Simulation summary

## La impurity replacing Hf at the 180° DW on (010) in the polar o-phase (Pca2_1) of Hf₀.₅Zr₀.₅O₂, tetragonal-preserving, in-register wall, planar cation ordering alternating along c, -1% biaxial strain normal to the polar direction, q=-1, defect at (0, 0, 0) in non-polar parent coordinates, wall area per defect 53 Å²
HSE06 on r²SCAN+rVV10 geometries results
remark: not checked against measurements; uncorrected for its images' field, which can attract the wall
magnitude of the defect energy difference between the two domains: 0.002 eV